First-principles data

gas-phase oxidative addition Ru(chd)(CO)2 + H2S → RuH(chd)(SH)(CO)2, chd: 1,3-cyclohexadiene | ωB97X-D3(BJ) (remark: a species has a lower, rearranged form; the path may end in a higher isomer of the product) | partial charge on the product's ruthenium atom (Hirshfeld scheme): 0.30 e